formula	system	functional	remark	Fermi contact hyperfine constant of ⁷⁵As [MHz]	⁷⁵As anisotropic HFCC (A∥ − A<sub>iso</sub>)/2 [MHz]
cubic diamond (carbon)	As-vacancy complex (As<sub>C</sub>–Vac<sub>C</sub>), charge 0, spin 1/2, about C2h symmetry, nucleus: As with 6 C at 1.99 to 2.02 Å, part of the defect, 2.01 Å from the atom with the most spin	DD-PBE0 on HSE06 geometries	the isotropic part lacks core polarization	-187	9.43